{"formula": "Mn2Co3Ga", "sg": "P-3m1", "xc": "GAM", "electronic DOS in a window of about ±0.4 eV centered on the Fermi energy [states/eV per atom]": 1.071, "spin polarization P close to the Fermi level [%]": -13.37, "maximum spin magnetic moment on a single atom [μ_B]": 3.087}
{"formula": "trigonal Ag₆Ba₂Sr", "sg": "P3̄1m", "xc": "PBEsol", "electronic DOS in a window of about ±0.4 eV centered on the Fermi energy [states/eV per atom]": 0.403}
{"formula": "ThSi2-type yttrium disilicide", "sg": "I4₁/amd", "case": "Ag_Si, sublattice concentration 1/20", "xc": "PBEsol", "electronic DOS in a window of about ±0.4 eV centered on the Fermi energy [states/eV per atom]": 0.404}
{"formula": "tetragonal AlRe₂", "sg": "I4/mmm", "xc": "r2SCAN", "V/N [A^3/atom]": 14.2}
{"formula": "tetragonal CoPdSi", "sg": "P4/nmm", "case": "neutral Si_Pd, 24-atom supercell", "xc": "HSE06", "electronic DOS in a window of about ±0.4 eV centered on the Fermi energy [states/eV per atom]": 0.303}
{"formula": "fluorite-type In₂Pt", "case": "Mo_Pt, sublattice concentration 1/8", "xc": "PBEsol", "remark": "doubtful", "substitution energy E_sub [eV]": 3.39}
{"formula": "tetragonal GaNiZr₄", "sg": "I422", "case": "(100) face, 10.0-Å-thick slab", "xc": "r2SCAN", "work function φ [eV]": 3.05}
{"formula": "CsKPt2O4", "sg": "Amm2", "case": "(010) surface, 10.2 Å film", "xc": "PBEsol", "surface energy σ [J/m^2]": 0.13}
{"formula": "tetragonal Ge₇Sn₅", "sg": "P4̄m2", "case": "P_Ge (site 4 of 4), sublattice concentration 1/14", "xc": "MACE-MPA-0 (machine-learned potential)", "substitution energy E_sub [eV]": -0.03}
{"formula": "orthorhombic Al₉MoTiW", "sg": "Fmm2", "case": "Si_Al (next to 8 Al, 1 Mo, 1 Ti and 2 W), sublattice concentration 1/27", "xc": "r2SCAN", "unit-cell parameter a [Å]": 5.349, "b [Å]": 8.364, "c-axis length [Å]": 16.07, "⟨d⟩ from the doped site to its 12 NNs [Å]": 2.745, "volumetric strain based on volume per atom [%]": -0.352}
{"formula": "rhombohedral hexalithium uranate (Li₆UO₆)", "sg": "R3̄m", "case": "(101̄1) face, 5.2-Å-thick slab", "xc": "PBEsol", "CBM depth below vacuum [eV]": 2.49}
{"formula": "auricupride (AuCu₃)", "case": "Cd_Cu, sublattice concentration 1/24", "xc": "HSE06", "remark": "doubtful", "electronic DOS in a window of about ±0.4 eV centered on the Fermi energy [states/eV per atom]": 0.242}
{"formula": "La3Y3ScSe8", "sg": "R-3m", "case": "neutral Y-on-La antisite, 30-atom cell", "xc": "r²SCAN+SOC", "electronic DOS in a window of about ±0.4 eV centered on the Fermi energy [states/eV per atom]": 0.513}
{"formula": "FeSO4", "sg": "Pnma", "case": "neutral O vacancy (1-fold site), 48-atom cell", "xc": "PBEsol", "calculated energy separation between the highest filled and lowest empty states [eV]": 0.028}
{"formula": "orthorhombic AlAs₃BGa", "sg": "Imm2", "xc": "r2SCAN", "unit-cell parameter a [Å]": 3.768, "b [Å]": 3.784, "c-axis length [Å]": 16.51, "calculated density [g/cm^3]": 4.688, "mean nearest-neighbour (NN) spacing [Å]": 2.302, "minimum interatomic distance [Å]": 2.198}
{"formula": "triclinic calcium metaborate (CaB₂O₄)", "sg": "P1", "xc": "DD-RSH-CAM", "calculated largest eigenvalue gap in the neighborhood of the Fermi level [eV]": 9.696, "calculated energy separation between the highest filled and lowest empty states [eV]": 9.696}
{"formula": "TaSn4S5Se5", "sg": "Cm", "case": "sheet, 2 layers", "xc": "rVV10", "electronic DOS in a window of about ±0.2 eV centered on the Fermi energy [states/eV per atom]": 0.138}
{"formula": "monoclinic Hf₄S", "sg": "P2/c", "case": "(001) face, 5.7-Å-thick slab", "xc": "rMS-RPBEl", "work function φ [eV]": 3.14}
{"formula": "cubic Np₄O₃S", "sg": "Pm3̄m", "xc": "SevenNet-l3i5 (machine-learned potential)", "V/N [A^3/atom]": 17.9}
{"formula": "rhombohedral IrRbTe₂", "sg": "R3̄m", "case": "(112̄0) face, 10.3-Å-thick slab", "xc": "PBEsol", "CBM depth below vacuum [eV]": 3.23}
{"formula": "orthorhombic CdSeTeZn", "sg": "I2₁2₁2₁", "case": "neutral Zn_Cd (site 2 of 2), 32-atom supercell, elemental reference states", "xc": "HSE06", "formation enthalpy [eV]": -0.08}
{"formula": "orthorhombic AsGa₆N₃P₂", "sg": "C222", "xc": "RS-DDH", "calculated largest eigenvalue gap in the neighborhood of the Fermi level [eV]": 1.470, "calculated energy separation between the highest filled and lowest empty states [eV]": 1.470}
{"formula": "trigonal C₂N₃V₂W₃", "sg": "P3m1", "case": "O_N (next to 6 W), sublattice concentration 1/12", "xc": "PBEsol", "substitution energy E_sub [eV]": 0.44}
{"formula": "tetragonal ClCs₂I₅Nb", "sg": "I4mm", "xc": "r²SCAN+SOC", "electronic DOS in a window of about ±0.4 eV centered on the Fermi energy [states/eV per atom]": 0.744}
{"formula": "rhombohedral CaHSbZn", "sg": "R3m", "case": "(112̄0) face, 8.6-Å-thick slab", "xc": "PBEsol", "surface energy σ [J/m^2]": 0.55}
{"formula": "hexagonal C₂PSV₄", "sg": "P6̄m2", "xc": "PBEsol", "electronic DOS in a window of about ±0.4 eV centered on the Fermi energy [states/eV per atom]": 0.591}
{"formula": "trigonal BrS₁₁Ta₆", "sg": "P31m", "case": "middle impurity pair", "xc": "rVV10", "electronic DOS in a window of about ±0.4 eV centered on the Fermi energy [states/eV per atom]": 0.552}
{"formula": "rhombohedral Ag₂AuPt", "sg": "R3̄m", "case": "(112̄0) face, 7.0-Å-thick slab", "xc": "TM", "work function φ [eV]": 4.55}
{"formula": "monoclinic N₈TiV₃Zr₂", "sg": "Cm", "xc": "r2SCAN", "remark": "doubtful: the cell and its end members may not have kept one structure", "mixing energy relative to ZrTi₂N₄ and ZrV₂N₄ in the Cmcm structure [meV/atom]": -3.970}
{"formula": "monoclinic Au₂CuTe₄", "sg": "C2/m", "case": "neutral Va_Cu, 28-atom supercell", "xc": "HISS", "electronic DOS in a window of about ±0.4 eV centered on the Fermi energy [states/eV per atom]": 0.412}
{"formula": "monoclinic Pt₃S₅Te", "sg": "Cm", "xc": "PET-OMat-S (machine-learned potential)", "remark": "doubtful: it includes the strain energy of another functional's geometry", "ΔEf [eV atom⁻¹]": -0.34}
{"formula": "hexagonal GeN₂Zr₃", "sg": "P6₃/mmc", "case": "neutral Va_Ge, 36-atom supercell", "xc": "r2SCAN", "average displacement of first-nearest-neighbor atoms away from the defect site [Å]": -0.019, "displacement d_max of the most displaced host atom [Å]": 0.061}